Calculated properties

the reaction CH₃C(O)NCH₂* + O* → CH₃C(O)NCH* + OH* on the Ru(0001) surface was studied in rev-vdW-DF2 (remark: not checked against measurements), where its ΔrE for separately adsorbed species equals 0.70 eV.

Sn at the Ga position paired with a H interstitial defect in GaAs (charge 0, C3v symmetry, local vibrational mode: the highest of 2, mainly a stretch of Sn-H) was studied in HSE06 at r²SCAN's lattice, where its harmonic mode frequency ω (64-site supercell, Brillouin zone sampled at one point) equals 1445 1/cm.

Within r²SCAN-D4//ωB97X-D3(BJ), the gas-phase dipolar dissociation e⁻ + CrO₂(NH₂)₂ → CrO₂(NH₂)⁻ + NH₂⁺ + e⁻ (remark: not checked against measurements; the double hybrid and the other functionals disagree; a structure keeps a stray imaginary mode) is found to have a thermochemical reaction threshold ΔE(0 K) of 12.16 eV.

Within transition-state theory on rev-vdW-DF2//r²SCAN+rVV10, the reaction Mo(NtBu)2(NMe2)2 → Mo(NtBu)2(NMe2)* + NMe2* (Mo(NtBu)2(NMe2)2 = bis(tert-butylimido)bis(dimethylamido)molybdenum) at a full inhibitor layer of butanethiol (bound by BuSH → C4H9* + S* + ½ H2; 2.7 per nm²), less one molecule per cell, on W (110), bare (10 Pa gas pressure, 1.48 nm² cell) (remark: not checked against measurements; the product can fall back, so it assumes a further step that takes 1 s; with estimated vibrations) is found to have a log10(net TOF / s⁻¹) at 150 °C, without competing reactions of -14.1, a log10(net TOF / s⁻¹) at 250 °C, without competing reactions of -15.2 and a log10(net TOF / s⁻¹) at 350 °C, without competing reactions of -15.9.

The reaction 1/2 O2(g) → O(surface) on O-adsorbed Rh(100) (θ = 10.5 O/nm², initially adsorbate-free surface) (cell area 1.15 nm²) was studied in rev-vdW-DF2//r²SCAN+rVV10 (remark: r2SCAN+rVV10 missed its lab check; a rebuilt layer, which a real surface needn't reach), where its average reaction energy from zero to this coverage equals -1.82 eV and its coverage-averaged reaction energy, 7.0 nm⁻² → this coverage equals -1.35 eV.

the gas-phase protolysis Ru(C2H5)Cp(CO)2 + CH3OH → Ru(C2H5)(CH3O)(CO)2 + CpH was studied in r²SCAN-D4//ωB97X-D3(BJ) (remark: the same calculation in ωB97M-V missed its lab check on transition metals' reaction enthalpies), where its enthalpy of reaction at 298 K equals 137.5 kJ/mol.

Within r²SCAN, an In atom (neighbours O at 2.11, 2.12, 2.16, 2.22 and 2.29 Å; nearest metal In at 3.28 Å; 5.09 Å from the defect) at an O vacancy (charge +1; the missing O was bonded to 2 In and 1 Ga; nearest metals Ga at 1.9 Å, In at 2.7 Å, Ga at 3.0 Å, Ga at 3.2 Å and In at 3.2 Å) in amorphous In-Ga mixed oxide with a molar In-to-Ga ratio of 1:2 (remark: a learned potential made the glass; it may ionize in a larger cell; this form is never the stable one in HSE06) is found to have a local s spin magnetization inside the PAW sphere of 0.007 electrons, a p-electron spin moment of the atom within its PAW sphere of 0.001 electrons and an atomic d spin population ρd within the PAW radius of 0.000 electrons.

Within rev-vdW-DF2, substitutional H at the Mo site 1.1 Å below the Si-terminated (112) surface of tetragonal MoSi₂ (H sits at the side of the vacancy, whose formation is included) (remark: this method missed its lab check on pure metals; metastable, as the impurity lies lower away from the site) is found to have a substitution energy (H taken from gaseous ½ H2, Mo returned to solid Mo) of 2.98 eV and a seg. energy (ref. like site at depth 5.0 Å, negative favors this site) of -0.87 eV.